1. RhCu₆Pt [P6̄m2, hexagonal]: PET-OMat-S (machine-learned potential) (remark: without LO-TO splitting) highest zone-center phonon frequency 240 cm⁻¹
2. XeF2 [I4/mmm]: HSE06+D3 (remark: without LO-TO splitting) highest zone-center phonon frequency 521 cm⁻¹
3. LaLuNi₄Ga₂ [P6̄m2, hexagonal]: DFT (r2SCAN) (remark: without LO-TO splitting) highest zone-center phonon frequency 250 cm⁻¹
4. Pd₂CuSn [Fm3̄m, cubic], same cell size and shape as Ni₂CuSn: SevenNet-0 (machine-learned potential) (remark: without LO-TO splitting) highest zone-center phonon frequency 207 cm⁻¹